{"formula": "Al5P2As3", "sg": "C2", "xc": "r²SCAN+D4", "remark": "doubtful: it includes the strain energy of another functional's geometry", "formation energy per atom [eV/atom]": -0.7}
{"formula": "HfZrLi2", "sg": "P4mm", "xc": "MACE-MPA-0 (machine-learned potential)", "formation energy per atom [eV/atom]": 0.1}
{"formula": "Sn3Ge3Si2", "sg": "R3m", "xc": "DFT (r2SCAN)", "formation energy per atom [eV/atom]": 0.2}
{"formula": "Sn2F3Cl", "sg": "Cmcm", "xc": "DFT (r2SCAN)", "formation energy per atom [eV/atom]": -2.1}
{"formula": "Cu4As", "sg": "I4/m", "xc": "RPA@r²SCAN", "remark": "doubtful: it includes the strain energy of another functional's geometry", "formation energy per atom [eV/atom]": 0.0}
{"formula": "MgScWO4", "sg": "Imma", "xc": "DFT (r2SCAN)", "formation energy per atom [eV/atom]": -2.7}
{"formula": "MgCuAl", "sg": "Imma", "xc": "DFT-PBEsol", "formation energy per atom [eV/atom]": -0.2}
{"formula": "BaPbSe2", "sg": "P4/mmm", "xc": "RPA@r²SCAN", "formation energy per atom [eV/atom]": -1.5}
{"formula": "SrSc2S4", "sg": "I422", "xc": "DFT (r2SCAN)", "formation energy per atom [eV/atom]": -2.1}
{"formula": "Co3V2O8", "sg": "P-1", "xc": "DFT-PBEsol", "formation energy per atom [eV/atom]": -1.6}
{"formula": "ScLuO3", "sg": "P-6m2", "xc": "DFT (LDA)", "remark": "doubtful: it includes the strain energy of another functional's geometry", "formation energy per atom [eV/atom]": -3.7}
{"formula": "Ag5InF8", "sg": "I-4", "xc": "hybrid DFT (HSE06)", "formation energy per atom [eV/atom]": -1.5}
{"formula": "TaVGe", "sg": "Imma", "xc": "rVV10", "remark": "doubtful: it includes the strain energy of another functional's geometry", "formation energy per atom [eV/atom]": -0.2}
{"formula": "MoSTe", "sg": "P-6m2", "xc": "r²SCAN+D3(BJ)", "formation energy per atom [eV/atom]": -0.6}
{"formula": "GaAlBSbP2", "sg": "C2", "xc": "MACE-MPA-0 (machine-learned potential)", "formation energy per atom [eV/atom]": -0.1}
{"formula": "Sc4BSe3", "sg": "Cmmm", "xc": "r²SCAN+D3(BJ)", "formation energy per atom [eV/atom]": -1.6}
{"formula": "TiMoSi2", "sg": "C2/m", "xc": "DFT (r2SCAN)", "formation energy per atom [eV/atom]": -0.3}
{"formula": "FeGaSn", "sg": "F-43m", "xc": "PET-OMat-S (machine-learned potential)", "remark": "not the ground state", "formation energy per atom [eV/atom]": 0.1}
{"formula": "Ba2BeAs2", "sg": "Cmc2_1", "xc": "hybrid DFT (HSE06)", "formation energy per atom [eV/atom]": -1.0}
{"formula": "Ba3HfTiSnO9", "sg": "P3m1", "xc": "BLYP", "formation energy per atom [eV/atom]": -3.1}
{"formula": "Sc6Co2Ni3Pt", "sg": "I4mm", "xc": "DFT (r2SCAN)", "remark": "doubtful", "formation energy per atom [eV/atom]": -0.6}
{"formula": "ZrTiPbN2", "sg": "Cmcm", "xc": "SevenNet-l3i5 (machine-learned potential)", "remark": "doubtful: it relaxed to a cell whose proportions differ from the given one's by over 8%", "formation energy per atom [eV/atom]": -0.9}
{"formula": "ZnCu2SiS4", "sg": "Pmn21", "xc": "SevenNet-l3i5 (machine-learned potential)", "formation energy per atom [eV/atom]": -0.6}
{"formula": "As2S2Te", "sg": "R3m", "xc": "rev-vdW-DF2", "formation energy per atom [eV/atom]": -0.1}
{"formula": "Pb2CaBiBr2Cl", "sg": "P4/mmm", "xc": "hybrid DFT (HSE06)", "formation energy per atom [eV/atom]": -1.0}
{"formula": "PbGe5", "sg": "P6_3mc", "xc": "DFT-PBEsol", "formation energy per atom [eV/atom]": 0.2}
{"formula": "Mg3Cd3S4Te2", "sg": "P3m1", "xc": "MS0", "formation energy per atom [eV/atom]": -0.9}
{"formula": "RbAgH2I4", "sg": "I222", "xc": "r²SCAN+D4", "formation energy per atom [eV/atom]": -0.7}
{"formula": "NbV2C2", "sg": "R-3m", "xc": "PET-MAD-S 1.6 (machine-learned potential)", "formation energy per atom [eV/atom]": -0.6}
{"formula": "Cu4SiGeS4Te2", "sg": "Cm", "xc": "PBEsol+D3(BJ)", "remark": "doubtful: it includes the strain energy of another functional's geometry", "formation energy per atom [eV/atom]": -0.3}
{"formula": "NbPt2Ag", "sg": "P4/mmm", "xc": "DFT (r2SCAN)", "formation energy per atom [eV/atom]": -0.4}
{"formula": "Ti2FeCoAl8", "sg": "I4/mmm", "xc": "DFT-PBEsol", "formation energy per atom [eV/atom]": -0.3}